First-principles data

- clean RuAl(110) surface, surface Ru atom (bonded to 6 Al and 4 Ru, and to O of the adsorbate; 0.1 Å above the adsorbate-free surface's top heavy atom) beside intact adsorbed MeOH, coverage 1.00 per nm²: r²SCAN+rVV10 smallest bond length d(Ru–Al) 2.58 Å, longest Ru-Al bond distance 2.64 Å, shortest Ru–Ru bond length 3.00 Å, longest Ru-Ru bond distance 3.04 Å, Ru–O(ads) bond length 2.26 Å